Simulation summary

crystal  symmetry  case  functional  remark  result
Co2Ir  Cm  -  DFT (r2SCAN)  38% if the elements aren't told apart  share of the equilibrium shape on its main form of face 23 %
MnSn2I6  P-31m  -  r2SCAN+U+rVV10  -  shear modulus 8 GPa; Young's modulus 20 GPa
Ba2Zn3F10  C2/m  -  DFT (r2SCAN)  -  density 5.37 g/cm³; energy above competing phases -1 meV/atom; cohesive energy 4.41 eV/atom
Pt2PdSi  Cmcm  (112) slab  DFT (r2SCAN)  -  adsorption energy of whole H2O in r2SCAN -0.44 eV
Cu2Au6Ga  P42/mnm  -  DFT (r2SCAN)  -  net magnetic moment 0.00 μB per atom
MgSb4Te7  P-3m1  (10-14) surface  r2SCAN+rVV10  -  surface energy 0.41 J/m²
Nb4W5  I4/mmm  -  DFT (r2SCAN)  -  net magnetic moment 0.00 μB per atom
CsY3Cu2Te6  C2/m  (20-1) surface  the study of adsorption in HSE06 (starting from r2SCAN's structures)  -  adsorption energy of CO by HSE06 -0.43 eV
Hf5Si3  P63/mcm  (10-10) slab  DFT (r2SCAN)  -  surface energy 2.34 J/m²
MnRh4Ge2  R-3m  (01-15) surface  DFT (r2SCAN)  -  surface energy 1.74 J/m²
NaTl-type LiZn  -  (100) slab  DFT-PBEsol  -  work function 3.32 eV
GeSe2  Fdd2  As at the Se position  the study of a defect (r2SCAN+rVV10, against HSE06's band edges)  -  defect's formation energy in mid-gap, under the growth that favours it 0.96 eV